Calculated properties

compound & symmetry & system & functional & remark & result \\
\hline
LaNi₂B₂C & I4/mmm & r2SCAN structure & PBEsol + Boltzmann transport with a constant mean free path & the same calculation in r2SCAN missed its lab check; a component's sign depends on the scattering that is assumed & ordinary Hall coefficient R0 at 295 K in a weak field parallel to a (negative for electron-like carriers) -1.25 ×10⁻¹⁰ m³/C; normal Hall coefficient at 295 K in a weak magnetic field parallel to c (negative for n-type conduction) 0.002 ×10⁻¹⁰ m³/C; low-field ordinary Hall constant at 295 K, averaged over field directions (positive if hole-like) -0.832 ×10⁻¹⁰ m³/C \\
gaseous Si(NC4H8)⁻ & - & triplet, anion of: (pyrrolidino)silicon & ωB97X-D3(BJ) & a ground state's spin is unsure & interatomic distance d(Si-N) 1.805 Å \\
additional copper atom in the amorphous GeS₂ matrix & - & mean over cells' lowest sites & DD-PBE0 on r²SCAN geometries & not checked against measurements; a learned potential made the glass; the guest binds to a flaw of the glass in some cells; a charge between them is left out, as it didn't stay on the guest & transition level ε(+/-) measured from the VBM 1.26 eV \\
RhZn13 & C2/m & r2SCAN structure, axes c < b < a & r2SCAN & - & ρλ (constant λ, from direction-averaged σ) 15.5 ×10⁻¹⁶ Ω m² \\
reaction Cu(hfac)(vtms)(g) + 7/3 [AlH(CH3)2]3(g) → CuAl2(s) + Al(hfac)(CH3)2(g) + 4 Al(CH3)3(g) + vtms(g) + 7/2 H2(g) & - & hfac: hexafluoroacetylacetonate, vtms: vinyltrimethylsilane, SiC5H12 & RPBE//rev-vdW-DF2 & this method missed its lab check, putting depositions too far uphill & reaction energy without zero-point or thermal corrections -0.18 eV; ΔrG at 200 °C, pi = 1 bar for every gas -4.67 eV; ΔrG at 300 °C, pi = 1 bar for every gas -5.53 eV; ΔrG at 400 °C, pi = 1 bar for every gas -6.38 eV \\
Ca+Zr co-substituted AlN in the zinc blende structure (cation site fractions: Ca 25%, Zr 25%) & - & stress-free, one quasi-random Al24Ca12Zr12N48 cell & r²SCAN+rVV10 & - & mean Bader net atomic charge on aluminum 2.47 e; mean Bader net atomic charge on zirconium 2.23 e; mean Bader net atomic charge on calcium 1.43 e; mean Bader net atomic charge on nitrogen -2.15 e \\
amorphous SiO₂ with 4.1 OH/nm² & - & reaction O-H* + PCl3 → O-PCl2* + HCl, 1.45 nm² cell, gas at 10 Pa & transition-state theory on optB88-vdW//r²SCAN+rVV10 & r2SCAN+rVV10 missed its lab check on sticking probabilities; one patch of a glass that a learned potential made; the slab has a lower form & Arrhenius activation energy of the reaction from the adsorbed state at 250 °C 1.41 eV; log10(k/s⁻¹) from the adsorbed state at 250 °C -1.3; log10 of the reverse rate constant in s⁻¹ at 250 °C 1.1; log10 of the reactive sticking coefficient at 250 °C -10.4 \\
F atom loss from gas-phase TiF₃Cl⁻ to give TiF₂Cl⁻ & - & - & ωB97M-V//ωB97X-D3(BJ) & not checked against measurements; a ground state's spin is unsure & ΔE_diss(0 K) 6.20 eV \\